Computed values

compound	symmetry	system	method	remark	calculated band-gap energy [eV]
CsZn4As3	P4/mmm, #123	lattice parameters set to RbZn4As3 values	SCAN	doubtful: the gap is so narrow that the bands may be crossed or inverted	0.0
LiH2N	Fddd, #70	-	HSE06@PBE	-	5.0